{"compound": "KNbCl6", "space_group": "F-43m", "method": "revPBE", "remark": "doubtful", "electron effective mass m* [m0]": 1.60}
{"compound": "In₂PSb", "space_group": "P3m1", "system": "P3m1 order with 25% unlike pairs", "method": "PET-OMat-S (machine-learned potential)", "V/N [Å³/atom]": 31.4}
{"compound": "ScCuSi₂O₆", "space_group": "C2/c", "method": "HSE06", "theoretical smallest direct gap [eV]": 4.590}
{"compound": "Li₃AlAs₂Mo₂O₁₄", "space_group": "P1̄", "system": "+2.4% uniaxial strain along [001]", "method": "PBE0@PBE", "theoretical energy gap [eV]": 5.45}